| formula | case | method | remark | Hf 4f7/2 core-level binding energy (CLBE, from the surface's pre-adsorption vacuum level, aligned to one measured peak) [eV] |
|---|---|---|---|---|
| hydroxyl-covered monoclinic HfO2(001) with a bridging OH density of 7.6 × 10¹⁴ cm⁻² | surface Hf atom (bonded to 6 O, and to Cl of the adsorbate; 1.1 Å below the adsorbate-free surface's top heavy atom; one of 2 alike) beside reacted AlCl3 (split into AlCl2 (on Hf and O) and Cl (on Hf)), adsorption density 0.95 nm⁻² | HSE06 ΔSCF on r2SCAN+rVV10 geometries | its lab check passed, but had no case like this; its calibration, in a metal, may not carry over; other products may be lower; less sure for a transition metal in a compound | 21.34 |